Task: estimate the HSE06 ΔSCF on r2SCAN+rVV10 geometries result for a C atom (bonded to 3 H and Ga; C-Ga 1.98 Å) of intact adsorbed GaMe3 on hydroxylated monoclinic ZrO2(-111) surface (4.5 bridging OH/nm²) (adsorbed at an areal density of 0.75/nm²) (remark: not checked against measurements; a bond of the surface opens).
Answer: core-level C 1s binding-energy shift (relative to C bonded to 3 H and Ga in gaseous GaMe3) -1.72 eV

Task: estimate the optB88-vdW//rev-vdW-DF2 result for BH2 on acac-precovered Ir(111) (3.1 acac/nm²) (1.61 nm² cell, acac: acetylacetonate) (remark: the same calculation in rev-vdW-DF2 missed its lab check on clean surfaces; the layer rearranges into a lower form than its reference; an adsorbed state may be short-lived; the layer has a lower arrangement that the search missed; the search may have missed a lower arrangement of the layer).
Answer: formation energy (against BH3(g) and H2(g)) -1.67 eV